a-InGaZnO4 model prepared by cooling at 270 K/ps, Ga atom (neighbours O at 1.89, 1.92, 1.95 and 2.01 Å; H at 1.67 Å; nearest metal Ga at 3.00 Å; 1.67 Å from the defect) at interstitial H (charge -1; as H on metal; nearest metals Ga at 1.7 Å, Zn at 1.8 Å, Zn at 2.6 Å, In at 3.0 Å and Ga at 3.1 Å) by LAK ΔSCF on r2SCAN geometries (remark: not checked against measurements; a learned potential made the glass; usually not the lowest form at this charge; without the cell's charged background, about 0.2 eV higher per unit of positive charge) → XPS chemical shift ΔEb of the Ga 2p level relative to its mean in the defect-free film -0.20 eV